Calculated properties

zinc-blende BP, Mo interstitial, neutral by DFT (r2SCAN) (remark: rough, as an atom is too loosely held to be harmonic) => on-site force constant of Mo along the softest direction 31.6 eV/Å², intermediate principal value of the onsite force-constant tensor Φii of the molybdenum atom 33.5 eV/Å², maximum principal value of the onsite force-constant tensor Φii of the molybdenum atom 33.5 eV/Å²